Computed values

At the DFT-HSE06 level, Sc2In3AlN6 in P3m1 (+3.6% biaxial strain parallel to (0001), zero out-of-plane strain) shows a calculated Eg (direct) of 2.176 eV, a total energy per atom referenced to zero strain of 44.24 meV atom⁻¹ and a mean in-plane stress σ∥ (positive = tensile) of 16.30 GPa. According to N12-SX, Sr2ZnNSb in P21/m has a calculated Eg (direct) of 1.433 eV. According to HSE06+D3, Al2GaS3 in C2/m has a calculated Eg (direct) of 2.808 eV. At the MS-PBEl level, In3GaTeS3 in Pm ((001)-plane biaxial strain: -0.5%) shows a calculated Eg (direct) of 1.442 eV.